Simulation summary

InHfTaN4 [#46]
functional: r2SCAN
formation energy: -1.15 eV/atom

Ti2Os [#63]
functional: PBEsol with the coupling to phonons
Sommerfeld coefficient γ: 7.94 mJ/(mol K²)

Y2C2H3 [#12]
functional: r2SCAN
density: 4.46 g/cm³
energy above competing phases: 91 meV/atom
cohesive energy: 4.86 eV/atom
states at Fermi level: 0.21 per eV per atom

O3-NaCoO2
functional: r2SCAN
volume: 9.3 Å³/atom